CuRh6Mg5 (Immm, no. 71) by r2SCAN+SOC → density of states within about 0.4 eV of the Fermi level 0.798 states/eV per atom
ordered Ge0.5Si2.5C (P3m1, no. 156), nitrogen dopant on a carbon site (next to 4 Si), site fraction 1/8 by HSE06 → density of states within about 0.4 eV of the Fermi level 0.128 states/eV per atom
Ti3CN2 (P2_1/m, no. 11), germanium dopant on a carbon site, site fraction 1/4 by r2SCAN+D3(BJ)-ATM+SOC → density of states within about 0.4 eV of the Fermi level 0.376 states/eV per atom
Co8MoW2Nb (P-4m2, no. 115), neutral cobalt vacancy (site 1 of 2), 24-atom simulation cell by r2SCAN+rVV10 → density of states within about 0.4 eV of the Fermi level 1.064 states/eV per atom, spin polarisation near the Fermi level -25.61 %, net spin moment of the cell 28.82 μB, largest spin moment on one atom 1.926 μB
As3Se2 (R-3m, no. 166), lead dopant on an arsenic site (3-fold site), site fraction 1/21 by HISS → density of states within about 0.4 eV of the Fermi level 0.227 states/eV per atom
Ca2RhGeSn (C2/m), neutral Rh vacancy, 30-atom cell by HISS → density of states within about 0.4 eV of the Fermi level 0.349 states/eV per atom
Au4In5Sn3 (R3m) by TASK → density of states within about 0.4 eV of the Fermi level 0.303 states/eV per atom
GaZrSc2N (P4/mmm, no. 123), neutral scandium interstitial, 40-atom simulation cell by r2SCAN → density of states within about 0.4 eV of the Fermi level 0.559 states/eV per atom
TaRuP (Pnma), Fe substituting for Ru, 1 in 8 by OFR2 → density of states within about 0.4 eV of the Fermi level 0.358 states/eV per atom
Hf3SSe3Te2 (P3m1, no. 156), chlorine dopant on a sulfur site, site fraction 1/4 by HSE06+D3(BJ) → density of states within about 0.4 eV of the Fermi level 0.200 states/eV per atom
Pd2Pt6La2P (Cm, no. 8), neutral platinum vacancy (6-fold site), 33-atom simulation cell by HSE06 → density of states within about 0.4 eV of the Fermi level 0.354 states/eV per atom
Al2Ta4CN (P-3m1, no. 164), oxygen dopant on a nitrogen site, site fraction 1/4 by vdW-DF3-opt1 → density of states within about 0.4 eV of the Fermi level 0.359 states/eV per atom
In8IrLa2 (P4/mmm, no. 123) by HSE12 → density of states within about 0.4 eV of the Fermi level 0.316 states/eV per atom
SnLaSe (I4/mmm, no. 139), neutral tin interstitial, 30-atom simulation cell by r2SCAN+SOC → density of states within about 0.4 eV of the Fermi level 0.252 states/eV per atom
Pt3Co6NbTi2 (Pm, no. 6), iron dopant on a platinum site (next to 8 Co, 2 Nb and 2 Ti), site fraction 1/6 by r2SCAN → density of states within about 0.4 eV of the Fermi level 0.558 states/eV per atom, spin polarisation near the Fermi level -80.27 %, net spin moment of the cell 11.04 μB, largest spin moment on one atom 2.373 μB
InB2P2As (P3m1, no. 156), antimony dopant on an arsenic site, site fraction 1/4 by HSE06 → density of states within about 0.4 eV of the Fermi level 0.056 states/eV per atom
D019 Ir3Mo, rhodium dopant on a molybdenum site, site fraction 1/6 by r2SCAN → density of states within about 0.4 eV of the Fermi level 0.738 states/eV per atom
Cd2Ni8LuY (P-4m2, no. 115) by PBEsol → density of states within about 0.4 eV of the Fermi level 0.867 states/eV per atom, energy of mixing from YNi4Cd and LuNi4Cd in the F-43m structure 0.298 meV/atom
ZnRuHf2 (P4/mmm, no. 123) by r2SCAN+SOC → density of states within about 0.4 eV of the Fermi level 0.397 states/eV per atom
Cu3AsSe4 (I-42m), Sb substituting for Se, 1 in 16 by BEEF-vdW → density of states within about 0.4 eV of the Fermi level 0.397 states/eV per atom
ZnRh2LaSi (P4/nmm, no. 129), neutral silicon vacancy, 30-atom simulation cell by HSE06 → density of states within about 0.4 eV of the Fermi level 0.334 states/eV per atom
TaSiC2 (R3m), neutral C vacancy (site 6 of 8), 48-atom cell by HSE06 → density of states within about 0.4 eV of the Fermi level 0.203 states/eV per atom
Cr2Se3 (P-31c), Co substituting for Cr (site 2 of 3), 1 in 16 by PBEsol → density of states within about 0.4 eV of the Fermi level 0.425 states/eV per atom, spin polarisation near the Fermi level 62.06 %, net spin moment of the cell 44.99 μB, largest spin moment on one atom 2.955 μB
Mo2TiHfN2 (Pm, no. 6), neutral boron at an interstitial site, 24-atom simulation cell by r2SCAN → density of states within about 0.4 eV of the Fermi level 0.442 states/eV per atom
Ni2ZrSi2 (I4/mmm, no. 139), titanium dopant on a zirconium site, site fraction 1/5 by r2SCAN → density of states within about 0.4 eV of the Fermi level 0.607 states/eV per atom
Al4SiN2S (Fmm2, no. 42) by r2SCAN → density of states within about 0.4 eV of the Fermi level 0.182 states/eV per atom
ZnPtHf (P-62m, no. 189), vanadium dopant on a hafnium site, 16.7% V substitution by PBEsol → density of states within about 0.4 eV of the Fermi level 0.594 states/eV per atom, spin polarisation near the Fermi level 2.09 %, net spin moment of the cell 1.859 μB, largest spin moment on one atom 1.566 μB
AlCu2Ag (P4mm, no. 99), neutral copper vacancy (8-fold site), 32-atom simulation cell by HISS → density of states within about 0.4 eV of the Fermi level 0.219 states/eV per atom
GaAlMg2Ba2 (Imma, no. 74) by WC → density of states within about 0.4 eV of the Fermi level 0.726 states/eV per atom
W2V2S5Te3 (P3m1), Sb substituting for W (next to 6 Te), 1 in 6 by r2SCAN+rVV10 → density of states within about 0.4 eV of the Fermi level 0.382 states/eV per atom, spin polarisation near the Fermi level -5.20 %, net spin moment of the cell 5.848 μB, largest spin moment on one atom 1.111 μB
D022 TaAl3 (I4/mmm), Ti substituting for Al (site 1 of 2), 2.08% Ti by HSE12s → density of states within about 0.4 eV of the Fermi level 0.160 states/eV per atom
Ni3IrSi4 (R3, no. 146), neutral nickel vacancy, 32-atom simulation cell by HSE06 → density of states within about 0.4 eV of the Fermi level 0.205 states/eV per atom